Calculated properties

AlSe (space group C2/m) was studied in r2SCAN+rVV10, where its cell volume per atom equals 25.2 Å³ per atom.